PBEsol run on OsGa3 in P4_2/mnm, tetragonal, (001) in-plane biaxial strain of -2.4% finished: strain energy per atom = 15.59 meV atom⁻¹, average in-plane stress (tensile positive) = -6.127 GPa
PBEsol run on YScInN3 in P3m1, trigonal, (0001) in-plane biaxial strain of -2% finished: strain energy per atom = 13.87 meV atom⁻¹, average in-plane stress (tensile positive) = -8.840 GPa